According to PBEsol, N1 Na1 Rb2 (C2, No. 5) (remark: doubtful) has a mean distance between the Rb site and its first-shell neighbors of 3.107 Å.
According to r²SCAN, H4 Rb4 S1 Se2 Te1 (Cm, No. 8) has a mean distance between the Rb site and its first-shell neighbors of 3.520 Å.